Calculated properties

NbW5IrPt in Pmm2, #25 by TPSS => DOS within ~0.2 eV of E_F 1.056 states/eV per atom
FeBr2 in P42/mnm, #136 by rev-vdW-DF2 (remark: not the ground state) => DOS within ~0.2 eV of E_F 1.225 states/eV per atom, spin polarization ratio near the Fermi energy -99.62 %, max. atomic spin moment m_s 3.459 μ_B [experiment: FeBr2 (P-3m1): ordered moment = 4.2 μB (for Fe, 4.2 K)]
HfTi3 in Pmmm by AM05 => DOS within ~0.2 eV of E_F 1.615 states/eV per atom, ⟨v_F⟩ 2.850 10⁵ m/s
HfVN2 in P-6m2, #187 by optB88-vdW => DOS within ~0.2 eV of E_F 0.459 states/eV per atom, ⟨v_F⟩ 3.143 10⁵ m/s
Ga3AlNAs3 in Cm by GGA-PBE (remark: doubtful) => DOS within ~0.2 eV of E_F 0.049 states/eV per atom
ordered In0.8Al0.2P0.2As0.8 in I4mm, #107 by GGA-PBE (remark: doubtful) => DOS within ~0.2 eV of E_F 0.453 states/eV per atom
Hf2NbSe6 in Immm, #71 by revPBE => DOS within ~0.2 eV of E_F 0.807 states/eV per atom
ZrTiNbN3 in P3m1, #156 by r2SCAN meta-GGA => DOS within ~0.2 eV of E_F 0.384 states/eV per atom
TaNbCN in Pm, -1.5% uniaxial strain along [100] by r2SCAN meta-GGA => DOS within ~0.2 eV of E_F 0.547 states/eV per atom, elastic strain energy 1.312 meV atom⁻¹, stress along the uniaxial loading direction (positive for tension) -1.963 GPa
Fe2PtNi in P2/m by r2SCAN meta-GGA => DOS within ~0.2 eV of E_F 0.854 states/eV per atom, ⟨v_F⟩ 3.364 10⁵ m/s, spin polarization ratio near the Fermi energy -64.03 %, max. atomic spin moment m_s 3.043 μ_B
L12 ScIn3 by GGA-PBE => DOS within ~0.2 eV of E_F 0.523 states/eV per atom
Hf2Nb2MoC5 in R-3m by r2SCAN+rVV10 => DOS within ~0.2 eV of E_F 0.304 states/eV per atom
Co2NiSi6 in I4/mmm by r2SCAN meta-GGA => DOS within ~0.2 eV of E_F 0.227 states/eV per atom
VWS2Se2 in P-6m2, #187, in the TaWS2Se2 lattice by GGA-PBE => DOS within ~0.2 eV of E_F 0.132 states/eV per atom, spin polarization ratio near the Fermi energy -31.20 %, max. atomic spin moment m_s 1.276 μ_B
RuIr in P4/mmm, #123 by GGA-PBE => DOS within ~0.2 eV of E_F 0.934 states/eV per atom, ⟨v_F⟩ 6.691 10⁵ m/s
Mg4OsN4 in P-43m by r2SCAN meta-GGA => DOS within ~0.2 eV of E_F 0.440 states/eV per atom, spin polarization ratio near the Fermi energy -21.43 %